DFT results

- W (Pm-3n), Mn migration by the interstitial mechanism: PBEsol on r2SCAN geometries (remark: not checked against measurements) highest saddle-point energy along the Mn diffusion path relative to bulk Mn 5.63 eV
- HfB2 (P6/mmm), V migration by the interstitial mechanism: PBEsol on r2SCAN geometries (remark: not checked against measurements; may not be converged with the cell's size) highest saddle-point energy along the V diffusion path relative to bulk V 12.16 eV